Simulation summary

rev-vdW-DF2 run on one Ir atom filling a monovacancy 2.2 Å beneath the W(110) surface finished: vertical offset of Ir above the highest atoms of the clean substrate = -2.24 Å, Δr(Ir) relative to the lattice site = 0.08 Å, shortest Ir–W distance = 2.73 Å, partial charge on Ir from Bader analysis = -1.08 e, largest atomic displacement in the host lattice = 0.07 Å
rev-vdW-DF2 run on Ir in place of one Mo atom 2.1 Å below the Mo(110) surface finished: vertical offset of Ir above the highest atoms of the clean substrate = -2.15 Å, Δr(Ir) relative to the lattice site = 0.02 Å, shortest Ir–Mo distance = 2.75 Å, partial charge on Ir from Bader analysis = -1.15 e, largest atomic displacement in the host lattice = 0.11 Å
rev-vdW-DF2 run on substitutional Ir at the Mo site 1.1 Å below the Si-terminated (112) surface of tetragonal MoSi2 finished: vertical offset of Ir above the highest atoms of the clean substrate = -1.34 Å, Δr(Ir) relative to the lattice site = 0.20 Å, shortest Ir–Si distance = 2.47 Å, partial charge on Ir from Bader analysis = -1.38 e, largest atomic displacement in the host lattice = 0.32 Å